Computed values

When PtSb(10-10) (P6_3/mmc)/MoSe2(0001) (P6_3/mmc) is calculated with r²SCAN+rVV10 with HSE06 band edges (remark: this method failed a lab check: a barrier's change between two metals on one substrate), the Φ_Bn is 0.70 eV and the Φ_Bp is 0.70 eV.
We ran r²SCAN+rVV10 with HSE06 band edges on a bilayer with MoTeSe on top of PtSe2 and found that its conduction band offset of MoTeSe with respect to PtSe2 is -0.086 eV.
We ran r²SCAN+rVV10 on ThNi2(10-11) (P6/mmm) deposited on MgF2(100) (P4_2/mnm) (remark: this method failed a lab check: work of separation) and found that its W_sep is 0.63 J/m^2.
When NiGa deposited on 4H-SiC(0001) is calculated with r²SCAN with HSE06 band edges (remark: this method failed its lab check), the Φ_Bn is 1.48 eV and the Φ_Bp is 1.65 eV.